DFT results

According to PBE+D3(BJ), ZrNbMo₂S₈ [P3m1] has a density of states within about 0.4 eV of the Fermi level of 0.282 states/eV per atom.

At the PBE level, HfIr₃Rh₃As₄ [Amm2] shows a density of states within about 0.4 eV of the Fermi level of 0.505 states/eV per atom.

According to revPBE, a neutral C interstitial in GeSi4C [P3m1] (24-atom cell) has a density of states within about 0.4 eV of the Fermi level of 0.202 states/eV per atom.

At the LDA level, B2 NiAl shows a density of states within about 0.4 eV of the Fermi level of 0.430 states/eV per atom.

At the PBEsol level, As replacing Se (As(Se)) in PdSe₂ [Pa3̄] (1 in 16) shows a density of states within about 0.4 eV of the Fermi level of 0.552 states/eV per atom.

At the PBE level, Ir4C [Pm-3m] shows a density of states within about 0.4 eV of the Fermi level of 1.206 states/eV per atom.

According to PBE, Bi substituting for Ge in Si2GeSn [R3m] (1 in 7) (remark: doubtful) has a density of states within about 0.4 eV of the Fermi level of 0.187 states/eV per atom.

According to r²SCAN, WHfTi₂O₈ [P2] has a density of states within about 0.4 eV of the Fermi level of 0.352 states/eV per atom, a spin polarisation near the Fermi level of 76.07 % and a largest spin moment on one atom of 1.001 μB.

According to LAK, a neutral N interstitial (Nᵢ) in TiTaAl₆ [P4/mmm] (32-atom cell) has a density of states within about 0.4 eV of the Fermi level of 0.262 states/eV per atom.

At the GFN1-xTB (tight binding) level, a sheet of NbW2S6 shows a density of states within about 0.4 eV of the Fermi level of 0.488 states/eV per atom.

At the r²SCAN level, Ir₂RhCo₉ [P6̄2m] shows a density of states within about 0.4 eV of the Fermi level of 0.884 states/eV per atom, a spin polarisation near the Fermi level of -54.16 % and a largest spin moment on one atom of 1.970 μB.

According to PBE, AgAl3 [P4/mmm] (under -1% of biaxial strain in the (001) plane) has a density of states within about 0.4 eV of the Fermi level of 0.319 states/eV per atom.

According to PBE, Al replacing Ge (Al(Ge)) (next to 1 Mo, 5 Si and 4 W) in W₂MoGe₂Si₄ [Cm] (1 in 6) has a density of states within about 0.4 eV of the Fermi level of 0.192 states/eV per atom.

At the PBEsol level, Si replacing C (Si(C)) (next to 3 Hf and 3 W) in Hf₃WAl₂C₂ [P3m1] (25% Si) shows a density of states within about 0.4 eV of the Fermi level of 0.408 states/eV per atom.

At the r²SCAN level, Ni₃RuSi₈ [Pm3̄m] shows a density of states within about 0.4 eV of the Fermi level of 0.200 states/eV per atom.

According to r2SCAN+rVV10, Al replacing Co (Al(Co)) (4-fold site) in Co₃S₄ [Fd3̄m] (16.7% Al) has a density of states within about 0.4 eV of the Fermi level of 0.278 states/eV per atom, a spin polarisation near the Fermi level of -75.28 %, a net spin moment of the cell of 2.001 μB and a largest spin moment on one atom of 1.841 μB.

At the TPSS level, Ti replacing Hf (Ti(Hf)) (next to 1 C and 5 N) in Hf₂ZrCN₂ [I4mm] (10% Ti) shows a density of states within about 0.4 eV of the Fermi level of 0.249 states/eV per atom.

According to PBE, Hf₅MnAs₄ [C2/m] has a density of states within about 0.4 eV of the Fermi level of 0.525 states/eV per atom, a spin polarisation near the Fermi level of 10.11 % and a largest spin moment on one atom of 1.841 μB.

At the rSCAN level, a Ga substitutional (Ga(Ge)) (site 1 of 2) in R8 Ge (1 in 32) shows a density of states within about 0.4 eV of the Fermi level of 0.118 states/eV per atom.

According to r²SCAN, the neutral Hf vacancy (V(Hf)) in hexagonal HfB₂ (24-atom cell) has a density of states within about 0.4 eV of the Fermi level of 0.146 states/eV per atom.

At the LDA level, ordered Ta₀.₈Nb₀.₂C [R3̄m] shows a density of states within about 0.4 eV of the Fermi level of 0.324 states/eV per atom.

At the r2SCAN+D3(BJ) level, P replacing Se (P(Se)) (site 2 of 4) in WHf₃Se₈ [Pmm2] (1 in 16) shows a density of states within about 0.4 eV of the Fermi level of 0.363 states/eV per atom.

At the PBEsol level, ZrN [P3̄m1] shows a density of states within about 0.4 eV of the Fermi level of 0.361 states/eV per atom.

According to PBE, Ge replacing P (Ge(P)) in ordered In₀.₅Ga₀.₅P [R3̄m] (1 in 14) has a density of states within about 0.4 eV of the Fermi level of 0.311 states/eV per atom.

According to PBE, In₂GaAs₂Sb [P3̄m1] (under -0.8% of biaxial strain in the (0001) plane (on the ordered crystal's own axes)) has a density of states within about 0.4 eV of the Fermi level of 0.485 states/eV per atom.

According to rev-vdW-DF2, a neutral W vacancy in TaW2Si6 [C2/m] (27-atom cell) has a density of states within about 0.4 eV of the Fermi level of 0.260 states/eV per atom.

At the PW91 level, Ag substituting for Pd in Pd [Fm-3m] (6.25% Ag) (remark: doubtful) shows a density of states within about 0.4 eV of the Fermi level of 1.481 states/eV per atom.

According to LDA, Ti replacing Mn (Ti(Mn)) in MnGaGe [P4/nmm] (25% Ti) has a density of states within about 0.4 eV of the Fermi level of 0.543 states/eV per atom, a spin polarisation near the Fermi level of 7.15 %, a net spin moment of the cell of 6.395 μB and a largest spin moment on one atom of 2.202 μB.

At the PBE level, Mo replacing Zr (Mo(Zr)) in ordered Hf₀.₅Zr₀.₅N [R3̄m] (1 in 7) shows a density of states within about 0.4 eV of the Fermi level of 0.329 states/eV per atom.

According to r²SCAN, a neutral Zr antisite on the Ti site (Zr(Ti)) (site 1 of 2) in ordered Zr₀.₄Ti₀.₆N [R3̄m] (40-atom cell) has a density of states within about 0.4 eV of the Fermi level of 0.366 states/eV per atom.

According to r²SCAN, As replacing Sn (As(Sn)) (site 1 of 2) in Pd₃Ag₂CuSn₂ [Pmm2] (12.5% As) has a density of states within about 0.4 eV of the Fermi level of 0.371 states/eV per atom.

At the PBEsol level, C replacing N (C(N)) in Li3N-type Na₃N (1 in 8) shows a density of states within about 0.4 eV of the Fermi level of 0.264 states/eV per atom.